DFT-PBEsol predicts that MnCo2Fe3 (P-3m1) has a mixing energy relative to CoFe and MnFe in the Pm-3m structure of 46.17 meV/atom.